Simulation summary

tetragonal La2NiGa4Ge2 (I4/mmm); DFT-r2SCAN; calculated density 6.849 g/cc; mean nearest-neighbour distance 2.714 angstrom; cell length a 4.335 angstrom; lattice parameter c 19.62 angstrom; Ga-site bond length averaged over the 11 nearest neighbours 2.886 angstrom